HSE06 on r2SCAN geometries predicts that an O atom (bonded to 1 In, 1 Ga and 1 Zn; 3.17 Å from the defect) at an O vacancy holding one H (charge +1; as H on metal; the missing O was bonded to 2 In and 1 Ga; nearest metals Ga at 1.7 Å, In at 2.0 Å, In at 2.4 Å, Ga at 3.3 Å and Zn at 3.8 Å) in amorphous InGaZnO4 with a low mass density of 4.75 g cm⁻³ (remark: such values missed their lab check; a learned potential made the glass) has a C_Q (e²qQ/h) of ¹⁷O of 5.11 MHz.